Compound & Space group & System & Theory & Result & measured \\
\hline
La$_{23}$Pt$_7$Cd$_4$ & No. 186 & - & r2SCAN & volume 31.2 Å³ per atom & - \\
BiScO$_3$ & No. 161 & - & HSE06 with spin-orbit coupling & excess of the least direct gap over the band gap by HSE06 with spin-orbit coupling 0.07 eV; narrowing of HSE06's band gap by spin-orbit coupling 0.46 eV & - \\
Li$_3$Cu$_4$O$_8$ & No. 2 & (100) slab & r2SCAN & surface energy 0.40 J/m² & - \\
Al3NbO4(PO4)2 & P2/c & - & r2SCAN & electron hopping barrier 0.44 eV & - \\
Hf$_3$N$_4$ & No. 12 & - & r2SCAN & density 10.69 g/cm³; energy above competing phases -86 meV/atom; cohesive energy 7.34 eV/atom & Hf3N4 (cubic (c-Hf3N4), I-43d): density = 13.06 g/cm³ \\
La4SnBiON & Pmn21 & - & r2SCAN & shear modulus 18 GPa; Young's modulus 46 GPa & - \\
BeAl$_2$SiO$_6$ & No. 63 & - & r2SCAN & volume 8.5 Å³ per atom & - \\
Ba$_{32}$Ti$_7$SiN$_{32}$ & No. 1 & - & r²SCANh & density 5.71 g/cm³; energy above competing phases 52 meV/atom & - \\
YZrRe2Os2 & Cmc21 & - & r2SCAN & volume 17.6 Å³ per atom & - \\
Cu$_2$Ti$_3$O$_7$ & No. 14 & - & HSE06 & theoretical least direct gap 2.65 eV & - \\
CaYSi$_2$ & No. 38 & - & r2SCAN & volume 22.5 Å³ per atom & - \\
CuMnTiO$_4$ & No. 74 & - & r²SCAN+U & shear modulus 59 GPa; Young's modulus 158 GPa & - \\
Ba$_3$(O$_2$)$_4$ & No. 2 & - & r2SCAN & volume 17.0 Å³ per atom & - \\
Ga$_3$PSe$_2$ & No. 160 & - & the study of doping limits (r²SCAN+rVV10, against HSE06's band edges) & p-type doping limit above the valence-band top 0.06 eV; n-type doping limit below the conduction-band bottom 0.48 eV & - \\
Ni$_2$PtCu$_2$Al$_5$ & No. 156 & (01$\bar{1}$2) slab & r2SCAN & adsorption energy of H by r2SCAN -0.44 eV; adsorption energy of CH3 by r2SCAN 0.49 eV; adsorption energy of H less that of CH3 by r2SCAN -0.93 eV & - \\
AgCu$_3$Al$_4$O$_8$ & No. 166 & - & r2SCAN & electronic permittivity by r2SCAN 5.25 & - \\